First-principles data

Within DFT (r2SCAN), an In atom (bonded to 5 O at 2.05 to 2.24 Å) in InGaZnO4 quenched into the amorphous state at 270 K ps⁻¹ (non-defective cell, melt-quench realization 1) (remark: such values missed their lab check, which had only other elements; a learned potential made the glass) is found to have a QCC C_Q for In-115 of 355 MHz and an asymmetry η_Q of the quadrupole coupling tensor of 0.23. Within LAK on r²SCAN geometries, an In atom (bonded to 5 O at 2.07 to 2.30 Å) in In-Zn-O in the amorphous phase (In:Zn at. ratio 1:1) (non-defective cell, melt-quench realization 4) (remark: such values missed their lab check, which had only other elements; a learned potential made the glass; the sign means little, as η is near 1) is found to have a QCC C_Q for In-115 of -200 MHz. Within LAK on r²SCAN geometries, an In atom (bonded to 5 O; 2.75 Å from the defect) at interstitial H (charge -1; as a hydroxyl; nearest metals Ga at 2.4 Å, Zn at 2.6 Å, In at 2.7 Å, Ga at 2.8 Å and In at 2.9 Å) in amorphous phase of In-Ga-Zn-O with 3:2:1 cation stoichiometry (remark: such values missed their lab check, which had only other elements; a learned potential made the glass; it may ionize in a larger cell; metals trap two of the electrons, and in HSE06 such forms are almost never as stable as charge +1) is found to have a QCC C_Q for In-115 of -144 MHz. Within LAK on r²SCAN geometries, an In atom (bonded to 5 O at 2.04 to 2.24 Å) in amorphous phase of In-Ga-Zn-O with 2:2:1 cation stoichiometry (non-defective cell, melt-quench realization 3) (remark: such values missed their lab check, which had only other elements; a learned potential made the glass) is found to have a QCC C_Q for In-115 of 192 MHz. An In atom (bonded to 5 O; 3.28 Å from the defect) at an O vacancy holding one H (charge -1; as H on metal; the missing O was bonded to 3 In; nearest metals In at 2.1 Å, In at 2.4 Å, In at 2.5 Å, In at 3.2 Å and In at 3.6 Å) in In2O3 in the amorphous phase was studied in HSE06 on r²SCAN geometries (remark: such values missed their lab check, which had only other elements; a learned potential made the glass; it may ionize in a larger cell; metals trap two of the electrons, and in HSE06 such forms are almost never as stable as charge +1; includes a lasting rearrangement of the glass), where its QCC C_Q for In-115 equals -146 MHz. Within DFT (r2SCAN), an In atom (bonded to 6 O at 2.09 to 2.31 Å) in amorphous phase of In-Ga-Zn-O with 10:1:1 cation stoichiometry (non-defective cell, melt-quench realization 4) (remark: such values missed their lab check, which had only other elements; a learned potential made the glass) is found to have a QCC C_Q for In-115 of -221 MHz and an asymmetry η_Q of the quadrupole coupling tensor of 0.83. Within LAK on r²SCAN geometries, an In atom (bonded to 5 O at 2.06 to 2.33 Å) in amorphous phase of In-Ga-Zn-O with 2:1:1 cation stoichiometry (non-defective cell, melt-quench realization 1) (remark: such values missed their lab check, which had only other elements; a learned potential made the glass) is found to have a QCC C_Q for In-115 of -296 MHz. Within LAK on r²SCAN geometries, an In atom (bonded to 5 O at 2.07 to 2.13 Å) in amorphous In-Ga oxide (In:Ga = 3:1) (defect-free, quenched sample 1) (remark: such values missed their lab check, which had only other elements; a learned potential made the glass) is found to have a QCC C_Q for In-115 of -72 MHz. Within DFT (r2SCAN), an In atom (bonded to 5 O; 3.98 Å from the defect) at interstitial H (charge -1; as a hydroxyl; nearest metals In at 2.4 Å, In at 2.5 Å, In at 2.9 Å, Ga at 2.9 Å and Ga at 3.3 Å) in amorphous phase of In-Ga-Zn-O with 3:1:1 cation stoichiometry (remark: such values missed their lab check, which had only other elements; a learned potential made the glass; metals trap two of the electrons, and in HSE06 such forms are almost never as stable as charge +1) is found to have a QCC C_Q for In-115 of -77 MHz and an asymmetry η_Q of the quadrupole coupling tensor of 0.39. Within LAK on r²SCAN geometries, an In atom (with a share of the trapped electrons; neighbours O at 2.17, 2.23, 2.24 and 2.25 Å; nearest metal Zn at 2.64 Å; 3.34 Å from the defect) at interstitial H (charge -1; as a hydroxyl; nearest metals Zn at 2.4 Å, Zn at 2.5 Å, In at 2.5 Å, In at 2.9 Å and In at 3.3 Å) in amorphous phase of In-Ga-Zn-O with 5:1:3 cation stoichiometry (remark: such values missed their lab check, which had only other elements; a learned potential made the glass; it may ionize in a larger cell; metals trap two of the electrons, and in HSE06 such forms are almost never as stable as charge +1; includes a lasting rearrangement of the glass) is found to have a QCC C_Q for In-115 of 152 MHz and an asymmetry η_Q of the quadrupole coupling tensor of 0.65. An In atom (bonded to 5 O; to 6 O without the defect; 3.20 Å from the defect) at an O vacancy holding one H (charge -1; as H on metal; the missing O was bonded to 2 Ga and 1 Zn; nearest metals Zn at 1.7 Å, Ga at 1.8 Å, Ga at 2.6 Å, Zn at 2.9 Å and In at 3.2 Å) in amorphous phase of In-Ga-Zn-O with 2:1:2 cation stoichiometry was studied in DFT (r2SCAN) (remark: such values missed their lab check, which had only other elements; a learned potential made the glass; it may ionize in a larger cell; metals trap two of the electrons, and in HSE06 such forms are almost never as stable as charge +1; includes a lasting rearrangement of the glass), where its QCC C_Q for In-115 equals 205 MHz and its asymmetry η_Q of the quadrupole coupling tensor equals 0.76.